Calculated properties

Formula & Symmetry & Theory & Density of states within about 0.4 eV of the Fermi level [states/eV per atom] & Largest spin moment on one atom [μB] \\
\hline
FeIr₃ & P4/mmm, No. 123 & BEEF-vdW & 1.111 & 2.712 \\